Relaxed structures from a DFT study of interstitial Ni at the Ga core of the Lomer edge dislocation in GaP (F-43m)

They can include metastable forms and reference structures, such as a clean host or a free molecule. Learned potentials proposed many of the starting structures, and made any amorphous part.

The defect in the dipole's cell (Ga280NiP280, charge +1, net moment 1 μB), relaxed in r2SCAN:
561
Lattice="19.1433 -19.3605 -1.9294 19.1434 19.3605 1.9258 0 0 15.4207" pbc="T T T"
Ga 19.142 -17.302 -0.002
P 17.347 -15.864 -0.002
P 21.147 -15.914 -0.002
Ga 19.644 -11.767 -0.001
Ga 23.476 -11.801 0.002
Ga 15.9 -11.664 -0.001
Ga 12.142 -11.501 -0.001
P 21.581 -10.385 -0.001
P 25.474 -10.449 0.005
P 14.071 -10.252 -0.001
P 17.81 -10.328 -0.001
P 10.205 -10.245 -0.001
Ga 8.291 -6.406 -0.001
Ga 12.118 -6.408 -0.001
Ga 15.871 -6.303 -0.002
Ga 19.605 -6.231 -0.002
Ga 23.458 -6.215 -0.002
Ga 27.383 -6.135 -0.002
Ga 31.32 -6.136 -0.003
P 10.206 -5.15 -0.001
P 6.461 -5.009 -0.001
P 13.951 -5.011 -0.002
P 17.671 -4.85 -0.002
P 21.479 -4.833 -0.002
P 25.362 -4.777 -0.002
P 33.34 -4.778 -0.003
P 29.352 -4.664 -0.003
Ga 8.936 -1.156 -0.001
Ga 11.425 -1.14 -0.001
Ga 15.284 -0.896 -0.002
Ga 5.27 -0.799 0
Ga 1.438 -0.718 0
Ga 19.003 -0.73 -0.002
Ga 22.859 -0.677 -0.002
Ga 35.853 -0.673 -0.004
Ga 26.795 -0.579 -0.003
Ga 31.912 -0.578 -0.003
P 10.05 2.941 1.796
P 18.77 -18.648 1.926
Ga 21.379 -14.551 1.926
Ga 17.572 -14.504 1.926
P 23.391 -13.2 1.926
P 19.53 -13.134 1.926
P 15.829 -12.988 1.926
Ga 10.205 -8.956 1.926
Ga 14.064 -8.961 1.926
Ga 17.819 -8.991 1.927
Ga 21.597 -9 1.928
Ga 25.48 -9.026 1.932
P 8.272 -7.693 1.927
P 12.139 -7.694 1.926
P 15.941 -7.616 1.926
P 19.691 -7.592 1.928
P 23.529 -7.615 1.929
P 27.418 -7.573 1.926
Ga 10.202 -3.87 1.921
Ga 6.569 -3.695 1.92
Ga 13.831 -3.695 1.916
Ga 17.506 -3.512 1.935
Ga 21.308 -3.462 1.927
Ga 25.237 -3.38 1.926
Ga 33.471 -3.379 1.925
Ga 29.354 -3.232 1.926
P 8.46 -2.404 1.929
P 11.947 -2.395 1.925
P 4.897 -2.126 1.931
P 19.308 -2.074 1.929
P 23.161 -2.038 1.927
P 35.545 -2.036 1.925
P 27.161 -1.932 1.926
P 31.545 -1.931 1.925
Ga 12.83 1.74 1.925
Ga 7.761 1.854 1.905
Ga 3.834 2.013 1.927
Ga 16.602 2.008 1.933
Ga 20.423 2.056 1.927
Ga 24.191 2.119 1.926
Ga 34.514 2.119 1.924
Ga 27.704 2.577 1.925
Ga 30.999 2.577 1.925
P 5.915 3.342 1.924
P 14.524 3.349 1.927
P 18.42 3.449 1.927
P 22.214 3.498 1.926
P 25.764 3.777 1.925
P 32.937 3.777 1.925
P 29.351 4.125 1.925
Ga 8.244 7.433 1.943
Ga 12.14 7.404 1.922
Ga 16.067 7.557 1.927
Ga 19.907 7.594 1.927
Ga 23.653 7.698 1.925
Ga 27.412 7.86 1.925
P 10.201 8.872 1.928
P 14.061 8.892 1.926
P 17.966 8.972 1.926
P 21.741 9.032 1.926
P 25.482 9.109 1.925
Ga 16.101 13.145 1.926
Ga 19.958 13.138 1.926
Ga 23.683 13.061 1.925
P 18.08 14.529 1.926
P 21.892 14.522 1.926
P 15.538 -2.161 1.957
P 25.495 -10.474 3.849
Ga 15.866 -6.298 3.85
P 6.462 -5.004 3.849
P 13.946 -5.004 3.847
P 7.393 0.526 3.843
Ga 10.214 4.386 3.821
P 8.248 5.937 3.837
P 12.165 5.934 3.836
Ga 19.156 -17.301 3.853
P 17.356 -15.865 3.853
P 21.169 -15.917 3.853
Ga 19.648 -11.767 3.854
Ga 23.487 -11.808 3.854
Ga 15.902 -11.664 3.854
Ga 12.143 -11.5 3.854
P 21.589 -10.39 3.854
P 14.073 -10.252 3.854
P 17.814 -10.33 3.854
P 10.206 -10.244 3.855
Ga 8.293 -6.4 3.851
Ga 12.116 -6.404 3.852
Ga 19.605 -6.23 3.858
Ga 23.458 -6.215 3.857
Ga 27.384 -6.137 3.854
Ga 31.32 -6.138 3.853
P 10.207 -5.143 3.852
P 17.671 -4.852 3.864
P 21.478 -4.833 3.856
P 25.363 -4.779 3.854
P 33.34 -4.779 3.853
P 29.352 -4.665 3.853
Ga 8.981 -1.158 3.86
Ga 11.405 -1.17 3.861
Ga 5.299 -0.785 3.857
Ga 15.13 -0.8 3.872
Ga 1.448 -0.717 3.856
Ga 18.974 -0.722 3.856
Ga 22.849 -0.674 3.854
Ga 35.857 -0.672 3.852
Ga 26.791 -0.578 3.853
Ga 31.914 -0.577 3.852
P 13.025 0.489 3.882
P 3.493 0.667 3.856
P 16.925 0.662 3.859
P 20.79 0.711 3.855
P 24.668 0.786 3.854
P 34.035 0.786 3.852
P 28.231 1.296 3.852
P 30.47 1.296 3.853
Ga 6.13 4.713 3.853
Ga 14.28 4.717 3.866
Ga 18.178 4.811 3.857
Ga 21.985 4.857 3.854
Ga 25.663 5.098 3.853
Ga 33.037 5.097 3.852
Ga 29.35 5.371 3.853
P 16.164 6.159 3.854
P 20.026 6.227 3.855
P 23.727 6.374 3.853
P 27.419 6.579 3.853
P 31.28 6.579 3.852
Ga 10.207 10.316 3.855
Ga 14.07 10.325 3.854
Ga 17.958 10.361 3.854
Ga 21.735 10.372 3.853
Ga 25.489 10.401 3.853
P 16.022 11.739 3.854
P 23.613 11.746 3.852
P 12.138 11.786 3.854
P 19.865 11.771 3.854
Ga 18.259 15.903 3.854
Ga 22.076 15.875 3.856
P 20.256 17.293 3.854
P 18.774 -18.647 5.781
Ga 21.385 -14.551 5.781
Ga 17.575 -14.504 5.781
P 23.398 -13.204 5.78
P 19.534 -13.135 5.781
P 15.83 -12.988 5.781
Ga 10.205 -8.952 5.781
Ga 14.063 -8.959 5.781
Ga 17.818 -8.989 5.779
Ga 21.6 -9.003 5.781
Ga 25.491 -9.043 5.78
P 8.273 -7.688 5.78
P 12.138 -7.691 5.781
P 15.94 -7.613 5.778
P 19.693 -7.595 5.783
P 23.537 -7.624 5.78
P 27.421 -7.579 5.78
Ga 10.202 -3.865 5.78
Ga 6.57 -3.701 5.781
Ga 13.835 -3.705 5.78
Ga 17.482 -3.488 5.785
Ga 21.299 -3.457 5.781
Ga 25.234 -3.378 5.78
Ga 33.472 -3.379 5.78
Ga 29.354 -3.231 5.78
P 8.447 -2.412 5.779
P 11.961 -2.414 5.783
P 4.904 -2.124 5.782
P 15.511 -2.136 5.79
P 19.299 -2.069 5.783
P 23.156 -2.037 5.781
P 35.547 -2.036 5.78
P 27.159 -1.931 5.78
P 31.545 -1.931 5.78
Ga 7.832 1.826 5.779
Ga 12.564 1.841 5.79
Ga 3.866 2.013 5.782
Ga 16.548 2.014 5.784
Ga 20.403 2.059 5.781
Ga 24.183 2.12 5.781
Ga 34.519 2.12 5.779
Ga 27.701 2.577 5.78
Ga 30.999 2.577 5.78
P 10.208 2.956 5.775
P 5.973 3.33 5.781
P 14.439 3.326 5.783
P 18.388 3.442 5.782
P 22.202 3.496 5.781
P 25.76 3.776 5.78
P 32.94 3.776 5.78
P 29.35 4.124 5.78
Ga 8.271 7.389 5.774
Ga 12.141 7.391 5.774
Ga 16.07 7.554 5.783
Ga 19.908 7.595 5.782
Ga 23.653 7.698 5.781
Ga 27.413 7.861 5.78
P 10.206 8.861 5.777
P 14.061 8.885 5.778
P 17.967 8.971 5.782
P 21.742 9.032 5.781
P 25.483 9.11 5.781
Ga 16.101 13.143 5.783
Ga 19.958 13.138 5.782
Ga 23.686 13.064 5.777
P 18.079 14.528 5.782
P 21.892 14.521 5.782
Ga 19.156 -17.301 7.708
P 17.355 -15.865 7.708
P 21.169 -15.917 7.708
Ga 19.647 -11.766 7.707
Ga 23.487 -11.808 7.706
Ga 15.902 -11.663 7.708
Ga 12.142 -11.499 7.709
P 25.495 -10.474 7.711
P 21.589 -10.391 7.707
P 14.072 -10.251 7.708
P 17.812 -10.327 7.708
P 10.206 -10.242 7.709
Ga 8.292 -6.4 7.709
Ga 12.115 -6.402 7.709
Ga 15.868 -6.302 7.708
Ga 19.6 -6.225 7.707
Ga 23.457 -6.215 7.704
Ga 27.383 -6.137 7.706
Ga 31.32 -6.138 7.706
P 10.204 -5.143 7.709
P 6.457 -5.009 7.71
P 13.952 -5.012 7.709
P 17.665 -4.845 7.708
P 21.477 -4.832 7.706
P 25.362 -4.778 7.706
P 33.34 -4.779 7.707
P 29.352 -4.665 7.706
Ga 8.989 -1.175 7.71
Ga 11.411 -1.172 7.709
Ga 5.305 -0.789 7.71
Ga 15.103 -0.788 7.708
Ga 1.453 -0.715 7.71
Ga 18.962 -0.716 7.708
Ga 22.843 -0.673 7.708
Ga 35.86 -0.672 7.707
Ga 26.789 -0.578 7.708
Ga 31.914 -0.577 7.707
P 7.408 0.515 7.71
P 12.999 0.515 7.709
P 3.502 0.667 7.71
P 16.909 0.664 7.708
P 20.783 0.712 7.708
P 24.665 0.786 7.708
P 34.037 0.786 7.707
P 28.231 1.296 7.707
P 30.47 1.296 7.707
Ga 10.208 4.437 7.709
Ga 6.14 4.71 7.709
Ga 14.271 4.714 7.709
Ga 18.172 4.811 7.709
Ga 21.983 4.857 7.709
Ga 25.662 5.098 7.708
Ga 33.038 5.098 7.707
Ga 29.35 5.371 7.708
P 8.246 5.95 7.709
P 12.167 5.951 7.709
P 16.159 6.156 7.709
P 20.023 6.226 7.709
P 23.726 6.373 7.708
P 27.419 6.579 7.708
P 31.281 6.579 7.707
Ga 10.208 10.306 7.709
Ga 14.067 10.318 7.709
Ga 17.959 10.361 7.709
Ga 21.737 10.374 7.707
Ga 25.491 10.405 7.707
P 16.02 11.736 7.709
P 23.614 11.749 7.706
P 12.138 11.781 7.709
P 19.865 11.771 7.709
Ga 18.26 15.904 7.709
Ga 22.08 15.879 7.709
P 20.259 17.294 7.709
P 18.77 -18.648 9.635
Ga 21.379 -14.55 9.635
Ga 17.572 -14.504 9.635
P 23.391 -13.2 9.634
P 19.53 -13.133 9.634
P 15.829 -12.987 9.635
Ga 10.204 -8.953 9.637
Ga 14.063 -8.959 9.636
Ga 17.816 -8.989 9.636
Ga 21.597 -9.001 9.632
Ga 25.48 -9.026 9.628
P 8.273 -7.688 9.638
P 12.138 -7.691 9.637
P 15.939 -7.613 9.638
P 19.691 -7.594 9.632
P 23.529 -7.616 9.631
P 27.418 -7.573 9.633
Ga 10.202 -3.865 9.638
Ga 6.571 -3.701 9.638
Ga 13.835 -3.705 9.637
Ga 17.482 -3.489 9.631
Ga 21.3 -3.459 9.634
Ga 25.233 -3.379 9.634
Ga 33.471 -3.379 9.634
Ga 29.353 -3.231 9.634
P 8.446 -2.412 9.64
P 11.961 -2.414 9.636
P 4.904 -2.124 9.638
P 15.512 -2.136 9.626
P 19.299 -2.07 9.633
P 23.156 -2.037 9.634
P 35.546 -2.036 9.634
P 27.158 -1.932 9.634
P 31.545 -1.931 9.634
Ga 7.832 1.826 9.64
Ga 12.564 1.841 9.628
Ga 3.866 2.013 9.638
Ga 16.548 2.014 9.633
Ga 20.403 2.059 9.635
Ga 24.183 2.12 9.636
Ga 34.519 2.12 9.634
Ga 27.701 2.577 9.635
Ga 30.999 2.577 9.635
P 10.208 2.956 9.644
P 5.973 3.33 9.638
P 14.439 3.326 9.635
P 18.388 3.442 9.635
P 22.202 3.496 9.636
P 25.76 3.776 9.635
P 32.94 3.776 9.634
P 29.35 4.124 9.635
Ga 8.271 7.389 9.644
Ga 12.141 7.391 9.644
Ga 16.07 7.554 9.635
Ga 19.909 7.596 9.635
Ga 23.654 7.7 9.635
Ga 27.413 7.863 9.635
P 10.206 8.861 9.641
P 14.061 8.885 9.64
P 17.968 8.971 9.636
P 21.743 9.034 9.635
P 25.484 9.112 9.635
Ga 16.101 13.143 9.636
Ga 19.959 13.14 9.636
Ga 23.685 13.062 9.636
P 18.079 14.528 9.636
P 21.893 14.523 9.636
Ga 15.131 -0.801 11.545
P 13.026 0.488 11.535
Ga 19.142 -17.302 11.563
P 17.346 -15.864 11.563
P 21.146 -15.914 11.563
Ga 19.643 -11.767 11.562
Ga 23.476 -11.802 11.558
Ga 15.9 -11.664 11.563
Ga 12.141 -11.5 11.564
P 21.581 -10.385 11.56
P 25.474 -10.45 11.555
P 14.071 -10.252 11.563
P 17.81 -10.328 11.563
P 10.205 -10.244 11.564
Ga 8.293 -6.4 11.567
Ga 12.116 -6.404 11.566
Ga 15.866 -6.298 11.567
Ga 19.605 -6.231 11.559
Ga 23.457 -6.215 11.561
Ga 27.383 -6.135 11.561
Ga 31.32 -6.136 11.562
P 10.207 -5.143 11.567
P 6.462 -5.005 11.57
P 13.946 -5.004 11.57
P 17.67 -4.852 11.553
P 21.478 -4.833 11.561
P 25.362 -4.778 11.561
P 33.34 -4.778 11.562
P 29.351 -4.664 11.562
Ga 8.982 -1.157 11.559
Ga 11.405 -1.17 11.557
Ga 5.3 -0.784 11.563
Ga 1.448 -0.717 11.564
Ga 18.975 -0.723 11.56
Ga 22.849 -0.675 11.562
Ga 35.857 -0.673 11.561
Ga 26.791 -0.579 11.562
Ga 31.913 -0.578 11.562
P 7.394 0.527 11.576
P 3.493 0.667 11.564
P 16.925 0.661 11.557
P 20.791 0.711 11.562
P 24.668 0.785 11.562
P 34.035 0.786 11.561
P 28.231 1.296 11.562
P 30.47 1.296 11.562
Ga 10.213 4.385 11.598
Ga 6.13 4.713 11.566
Ga 14.28 4.717 11.552
Ga 18.178 4.812 11.56
Ga 21.986 4.857 11.562
Ga 25.663 5.099 11.562
Ga 33.037 5.098 11.562
Ga 29.35 5.371 11.562
P 8.248 5.937 11.582
P 12.165 5.934 11.582
P 16.164 6.159 11.564
P 20.026 6.228 11.562
P 23.728 6.375 11.562
P 27.419 6.58 11.562
P 31.28 6.58 11.561
Ga 10.207 10.316 11.563
Ga 14.07 10.325 11.564
Ga 17.959 10.361 11.563
Ga 21.737 10.373 11.564
Ga 25.491 10.404 11.564
P 16.022 11.739 11.564
P 23.613 11.748 11.565
P 12.138 11.786 11.564
P 19.865 11.77 11.563
Ga 18.26 15.904 11.563
Ga 22.08 15.879 11.563
P 20.259 17.294 11.563
P 18.762 -18.648 13.491
Ga 17.566 -14.505 13.491
Ga 21.365 -14.549 13.491
P 23.366 -13.187 13.49
P 19.52 -13.131 13.491
P 15.824 -12.987 13.491
Ga 10.205 -8.956 13.492
Ga 14.064 -8.961 13.491
Ga 17.818 -8.991 13.491
Ga 21.597 -9.001 13.49
Ga 25.481 -9.027 13.49
P 8.272 -7.693 13.492
P 12.139 -7.694 13.492
P 15.941 -7.616 13.492
P 19.691 -7.593 13.489
P 23.53 -7.616 13.49
P 27.417 -7.572 13.49
Ga 10.202 -3.871 13.497
Ga 6.57 -3.696 13.499
Ga 13.831 -3.696 13.502
Ga 17.505 -3.512 13.481
Ga 21.307 -3.462 13.489
Ga 25.236 -3.38 13.49
Ga 33.471 -3.379 13.49
Ga 29.354 -3.231 13.49
P 8.46 -2.404 13.489
P 11.947 -2.395 13.493
P 15.538 -2.161 13.46
P 4.897 -2.127 13.489
P 19.308 -2.074 13.487
P 23.161 -2.038 13.489
P 35.545 -2.036 13.489
P 27.16 -1.932 13.49
P 31.544 -1.931 13.49
Ga 12.833 1.738 13.492
Ga 7.761 1.855 13.514
Ga 3.834 2.013 13.493
Ga 16.604 2.008 13.483
Ga 20.424 2.056 13.49
Ga 24.191 2.119 13.49
Ga 34.514 2.119 13.489
Ga 27.704 2.577 13.49
Ga 30.998 2.577 13.49
P 5.914 3.342 13.495
P 14.525 3.349 13.491
P 18.42 3.449 13.491
P 22.214 3.498 13.49
P 25.765 3.777 13.49
P 32.937 3.777 13.489
P 29.351 4.125 13.49
Ga 8.244 7.432 13.475
Ga 12.14 7.404 13.496
Ga 16.067 7.557 13.491
Ga 19.908 7.595 13.491
Ga 23.653 7.698 13.49
Ga 27.412 7.861 13.49
P 10.201 8.871 13.491
P 14.061 8.892 13.492
P 17.967 8.971 13.491
P 21.741 9.032 13.491
P 25.482 9.11 13.49
Ga 16.101 13.145 13.491
Ga 19.958 13.138 13.49
Ga 23.686 13.063 13.494
P 18.08 14.529 13.491
P 21.892 14.521 13.489
P 10.048 2.942 13.623
P 13.162 0.424 15.419
P 7.343 0.515 15.42
P 3.476 0.666 15.42
P 16.966 0.671 15.419
P 20.808 0.712 15.418
P 24.675 0.785 15.418
P 34.032 0.786 15.417
P 28.232 1.296 15.418
P 30.471 1.296 15.418
Ni 11.22 1.816 15.417
Ga 10.068 4.546 15.42
Ga 6.091 4.724 15.42
Ga 14.264 4.722 15.419
Ga 18.175 4.812 15.419
Ga 21.985 4.857 15.419
Ga 25.662 5.098 15.418
Ga 33.034 5.097 15.417
Ga 29.348 5.371 15.418
P 12.136 5.949 15.419
P 8.16 6.032 15.42
P 16.155 6.161 15.419
P 20.024 6.228 15.419
P 23.726 6.374 15.418
P 27.418 6.579 15.418
P 31.278 6.579 15.417
Ga 10.204 10.318 15.419
Ga 14.07 10.327 15.419
Ga 17.958 10.361 15.419
Ga 21.735 10.372 15.419
Ga 25.489 10.401 15.418
P 16.022 11.74 15.419
P 23.612 11.746 15.419
P 12.137 11.787 15.419
P 19.865 11.771 15.419
Ga 18.259 15.904 15.418
Ga 22.076 15.875 15.416
P 20.257 17.293 15.418
